Q: What does r²SCAN+SOC give for a neutral V_Y center in ZnRu2YLa in Imm2 (pure-element reservoirs, 30-atom supercell) (remark: doubtful: it includes the strain energy of another functional's geometry)?
A: The defect formation energy is 2.82 eV.